Crystal & Space group & Functional & Lowest optical phonon at the zone centre (negative if imaginary) [cm⁻¹] \\
\hline
rhombohedral Mn2Ag4GaSn & R-3m & PET-OMat-S (machine-learned potential) & 43.43 \\
cubic strontium titanium trioxide & Pm-3m & LDA & 66.19 \\